Task: estimate the DFT-r2SCAN result for MgIn$_2$SiSn$_2$ (Ibam).
Answer: density 5.641 g/cm³, mean distance to the nearest neighbour 2.903 Å, lattice constant a 6.487 Å, lattice constant b 14.18 Å, lattice constant c 6.650 Å and mean distance from the Si site to its 12 nearest neighbours 3.135 Å

Measurements on In2Se (phase not stated) find a density of 6.17 g/cm³.
Q: What does DFT-PBEsol give for indium(I) selenide (P-3m1)?
A: The density is 6.514 g/cm³, the mean distance to the nearest neighbour is 2.910 Å, the lattice constant a is 4.042 Å, the lattice constant c is 5.560 Å and the shortest distance from In to another atom is 2.910 Å.

Q: What does DFT-r2SCAN give for BeNa$_2$GeP$_2$ (P3m1)?
A: The density is 2.695 g/cm³, the mean distance to the nearest neighbour is 2.507 Å, the lattice constant a is 3.653 Å, the lattice constant c is 10.11 Å and the mean distance from the P site to its 3 nearest neighbours is 2.259 Å.

Q: What does DFT-r2SCAN give for GeTiO$_3$ (I4/m)?
A: The density is 3.998 g/cm³, the mean distance to the nearest neighbour is 1.841 Å, the lattice constant a is 12.32 Å, the lattice constant c is 3.688 Å and the mean distance from the Ge site to its 5 nearest neighbours is 2.328 Å.

Q: What does r2SCAN+D3(BJ) give for La$_2$CI$_2$ (P-3m1)?
A: The density is 5.700 g/cm³, the mean distance to the nearest neighbour is 2.969 Å, the lattice constant a is 4.100 Å, the lattice constant c is 10.88 Å and the mean distance from the La site to its 3 nearest neighbours is 2.769 Å.

When S (S8 molecular solid, Fddd) is measured, the density is 2.07 g/cm³ (298 K).
Q: What does r2SCAN+D3(BJ) give for sulfur (I4/mmm)?
A: The density is 2.389 g/cm³, the mean distance to the nearest neighbour is 1.878 Å, the lattice constant a is 3.045 Å, the lattice constant c is 9.612 Å and the mean distance from the S site to its first shell of neighbours is 1.878 Å.

Task: estimate the DFT-r2SCAN result for PdCsBr$_3$ (P6$_3$/mmc).
Answer: density 5.155 g/cm³, mean distance to the nearest neighbour 2.883 Å, lattice constant a 7.523 Å, lattice constant c 6.297 Å and mean distance from the Pd site to its 6 nearest neighbours 2.663 Å

Task: estimate the DFT-r2SCAN result for ordered Zr$_{0.5}$Ti$_{2.5}$C$_2$ (P3m1).
Answer: density 4.888 g/cm³, mean distance to the nearest neighbour 2.119 Å, lattice constant a 3.108 Å, lattice constant c 15.38 Å and mean distance from the Zr site to its 3 nearest neighbours 2.202 Å

Task: estimate the DFT-r2SCAN result for Nb2AlGa (C2/c).
Answer: density 7.029 g/cm³ and mean distance to the nearest neighbour 2.543 Å

Task: estimate the DFT-r2SCAN result for TiSSe (Cc).
Answer: density 3.194 g/cm³ and mean distance to the nearest neighbour 2.313 Å

Q: What does DFT-r2SCAN give for CoMo$_8$ (I4/mmm)?
A: The density is 10.01 g/cm³, the mean distance to the nearest neighbour is 2.688 Å, the lattice constant a is 9.347 Å, the lattice constant c is 3.139 Å and the mean distance from the Co site to its 8 nearest neighbours is 2.689 Å.

Q: What does DFT-PBEsol give for Ru$_3$MnTi$_2$ (P4/mmm)?
A: The density is 9.141 g/cm³, the mean distance to the nearest neighbour is 2.606 Å, the lattice constant a is 3.037 Å, the lattice constant c is 8.937 Å and the mean distance from the Ti site to its 14 nearest neighbours is 2.796 Å.

Task: estimate the DFT-PBEsol result for CuAgPO3 (Pc).
Answer: density 4.700 g/cm³, mean distance to the nearest neighbour 1.720 Å, lattice constant a 5.220 Å, lattice constant b 7.463 Å, lattice constant c 10.12 Å and β of the conventional cell 116.2 °

Task: estimate the DFT-PBEsol result for Ni$_4$Ir$_3$Hf$_2$ (C2/m).
Answer: density 15.12 g/cm³, mean distance to the nearest neighbour 2.508 Å, lattice constant a 5.008 Å, lattice constant b 8.667 Å, lattice constant c 6.190 Å and β of the conventional cell 107.2 °

Q: What does DFT-r2SCAN give for Ga$_2$Pt$_4$ScMg (Amm2)?
A: The density is 12.57 g/cm³, the mean distance to the nearest neighbour is 2.596 Å, the lattice constant a is 7.136 Å, the lattice constant b is 3.384 Å, the lattice constant c is 10.82 Å and the mean distance from the Ga site to its first shell of neighbours is 2.640 Å.

Q: What does DFT-r2SCAN give for ScLiIn2 (P4/mmm)?
A: The density is 5.543 g/cm³, the mean distance to the nearest neighbour is 3.022 Å, the lattice constant a is 4.757 Å, the lattice constant c is 3.727 Å and the mean distance from the Li site to its 12 nearest neighbours is 3.136 Å.

Task: estimate the DFT-r2SCAN result for AlPt$_2$Pd$_4$La$_2$ (C2/m).
Answer: density 10.85 g/cm³, mean distance to the nearest neighbour 2.620 Å, lattice constant a 9.877 Å, lattice constant b 5.757 Å, lattice constant c 6.221 Å and β of the conventional cell 104.3 °

Q: What does DFT-r2SCAN give for AuV (P4/mmm)?
A: The density is 13.53 g/cm³ and the mean distance from the Au site to its 12 nearest neighbours is 2.783 Å.

Task: estimate the DFT-PBEsol result for PtRu$_4$Nb$_3$ (I4/mmm).
Answer: density 11.96 g/cm³, mean distance to the nearest neighbour 2.619 Å, lattice constant a 4.421 Å, lattice constant c 12.47 Å and mean distance from the Pt site to its 14 nearest neighbours 2.900 Å

Q: What does DFT-r2SCAN give for PbGe$_3$O$_8$ (Immm)?
A: The density is 7.291 g/cm³, the mean distance to the nearest neighbour is 1.912 Å, the lattice constant a is 6.031 Å, the lattice constant b is 6.380 Å, the lattice constant c is 6.548 Å and the mean distance from the Ge site to its 6 nearest neighbours is 1.923 Å.

Task: estimate the DFT-r2SCAN result for TiMoRuCo3 (R3m).
Answer: density 9.257 g/cm³, mean distance to the nearest neighbour 2.475 Å, lattice constant a 4.690 Å, lattice constant c 11.91 Å and mean distance from the Ti site to its 16 nearest neighbours 2.816 Å

Task: estimate the r2SCAN+rVV10 result for VSeTe (P3m1).
Answer: density 6.108 g/cm³, mean distance to the nearest neighbour 2.567 Å, lattice constant a 3.554 Å, lattice constant c 6.401 Å and mean distance from the V site to its 6 nearest neighbours 2.610 Å

Measurements on unstrained Mg2C (cubic, Fm-3m) find a density of 2.503 g/cm³.
Task: estimate the DFT-HSE06 result for antifluorite dimagnesium carbide (-1.5% biaxial strain in the (001) plane).
Answer: density 2.618 g/cm³, mean distance to the nearest neighbour 2.320 Å, shortest distance from C to its first shell of neighbours 2.320 Å, longest distance from C to its first shell of neighbours 2.320 Å and strain normal to the (001) plane 0.022 %

Task: estimate the DFT-HSE06 result for In4GeO4 (Cmc21).
Answer: density 4.936 g/cm³, mean distance to the nearest neighbour 2.139 Å, lattice constant a 7.062 Å, lattice constant b 10.11 Å, lattice constant c 11.23 Å and mean distance from the In site to its 3 nearest neighbours 2.110 Å